Calculated properties

When ordered Ta0.25Nb0.75Bi (Pmm2) is calculated with PET-MAD-S 1.6 (machine-learned potential), the volume is 23.0 A^3/atom.
We ran r2SCAN meta-GGA on MgIn2SiO6 (I4/m) (remark: doubtful: it includes the strain energy of another functional's geometry) and found that its formation energy from the elements is -2.18 eV atom⁻¹.